Simulation summary

Formula & Space group & System & Theory & Remark & Result \\
\hline
monoclinic CHfN$_2$Zr$_2$ & C2/m & (001) in-plane biaxial strain of +0.5% & PBE & - & DOS within ~0.4 eV of E$_F$ 0.275 states/eV per atom \\
trigonal AlBN$_2$ & P3m1 & (0001) in-plane biaxial strain of -1.5% & r2SCAN & - & volume 7.9 Å3/atom \\
cubic Ca$_2$O$_6$TaTi & Fm$\bar{3}$m & - & MACE-MPA-0 (machine-learned potential) & without LO-TO splitting & highest-frequency Γ mode without LO–TO splitting 801 cm-1 \\
cubic InSi & Fm$\bar{3}$m & - & PBE+D3(BJ) & doubtful: it includes the strain energy of another functional's geometry & enthalpy of formation 0.41 eV atom⁻¹ \\
SnGe & F-43m & - & LDA & - & volume 27.6 Å3/atom \\
Na4CuTl3 & P-4m2 & - & WC & - & DOS within ~0.2 eV of E$_F$ 0.394 states/eV per atom \\
monoclinic HfO$_5$W & Pm & +2.4% [001] uniaxial strain & r2SCAN & - & volume 13.8 Å3/atom \\
hexagonal TaReS$_{4}$ & P-6m2, no. 187 & - & PBE & - & DOS within ~0.2 eV of E$_F$ 0.730 states/eV per atom \\
SnGe7 & Cm & +6.75% shear strain between [010] and [100] & PET-OMat-S (machine-learned potential) & - & elastic strain energy 10.51 meV/atom; tangential stress 1.960 GPa \\
tetragonal AlCa$_2$NbO$_6$ & P4/mmm & - & PBEsol & - & volume 11.5 Å3/atom \\
tetragonal ReV$_3$ & P4/mmm & - & LDA (VWN) & - & DOS within ~0.2 eV of E$_F$ 1.057 states/eV per atom; average v$_F$ 3.971 10⁵ m/s \\
trigonal Al$_3$As$_2$Sb & P3m1 & (10$\bar{1}$0) in-plane biaxial strain of +1.5%, no out-of-plane cell relaxation & PBEsol+D3(BJ) & - & conduction-band effective mass 0.08 m0 \\
monoclinic CN$_4$Si$_2$ & P2$_1$/m & +1% [010] uniaxial strain & PBEsol & - & lowest optical-branch frequency at the BZ center (negative for an imaginary mode) -176.6 cm-1 \\
monoclinic ordered Cd$_{0.75}$Hg$_{0.25}$S$_{0.75}$Se$_{0.25}$ & Pm & - & PBE & doubtful: it includes the strain energy of another functional's geometry & enthalpy of formation -0.50 eV atom⁻¹ \\
tetragonal BrF$_4$P & P4/nmm & cell parameters taken from PF$_4$I & PBE & doubtful & harmonic mean of the directional hole effective masses 4.445 m0 \\
Ru3Ir & Pmm2 & +4.5% biaxial strain in the (001) plane, other dimensions held & PET-OMat-S (machine-learned potential) & - & elastic strain energy 117.3 meV/atom; ⟨σ$_∥$⟩ (tension positive) 26.40 GPa \\